Crystal  Space group  Method  Atomic volume [Å³ per atom]
Hf2P2Se  P-3m1  r2SCAN meta-GGA  21.1